We ran r2SCAN meta-GGA on a Li_i⁰ center in cubic BaF2 [Fm-3m] (24-atom cell) and found that its net spin moment of the cell is 1 μB and its largest spin moment on one atom is 0.033 μB. When Li2TaNbO6 [R3] is calculated with r2SCAN meta-GGA, the shear modulus (Hill average) is 79.39 GPa, the Young's modulus (Hill average) is 196.6 GPa, the energy of mixing from LiTaO3 and LiNbO3 in the R3c structure is 1.968 meV/atom, the Poisson's ratio (Hill average) is 0.238, the longitudinal speed of sound in a polycrystal is 6.183 km/s and the transverse speed of sound in a polycrystal is 3.624 km/s. We ran DFT (PBEsol) on the (001) surface of alpha-Sr2VO4 [I4/mmm] (12.8 Å film) and found that its net moment is 0.11 μB per atom. When Ba2 S4 Zr1(100) [I4/mmm] (9.9 Å film) is calculated with HSE06@PBE, the computed smallest direct gap is 2.545 eV. We ran PW91 on vanadium at the Ta position in ordered Ta0.5Nb0.5C [P3m1] (1 in 9) (remark: doubtful: it includes the strain energy of another functional's geometry) and found that its substitution energy is 0.42 eV. When ZrVC2 [R-3m] is calculated with MACE-MPA-0 (machine-learned potential), the volume is 11.0 Å³ per atom. We ran DFT (PBE) on Br substituting for Te (next to 1 Al and 2 In) in a sheet of In2Al2Se3Te3 (1 in 6) and found that its work function is 4.83 eV. When C3 Hf2 N1 Zr2(11-20) [R-3m] (8.2 Å film) is calculated with DFT-LDA, the computed band gap is 0.00 eV. When a sheet of NbSSe [P-3m1] (3 layers) is calculated with PBE+D3(BJ) (remark: doubtful), the work function is 5.88 eV. We ran r²SCAN+rVV10 on a neutral C vacancy in calcite CaCO3 [R-3c] (40-atom cell, from the pure elements) (remark: doubtful: it includes the strain energy of another functional's geometry) and found that its defect formation energy is 6.99 eV. We ran DFT-LDA on C3 Nb4 Ta2 [Cm] and found that its density of states within about 0.4 eV of the Fermi level is 0.441 states/eV per atom. We ran PBE+D3 on CuAu-ordered GaSb0.5As0.5 and found that its computed band gap is 0.00 eV. In the lab, GaSb0.5As0.5 (alloy, F-43m) shows a band gap of 0.81 eV.